Computed values

When silver solute at the Σ11[11̄0](113) symmetrical tilt grain boundary in face-centered cubic iridium (solute on the Ir site 1.3 Å away from the interface plane, boundary area of 0.86 nm² per solute atom) is calculated with r²SCAN (remark: this method missed its lab check), the segregation energy from a substitutional site in bulk Ir (negative if bound) is -0.28 eV.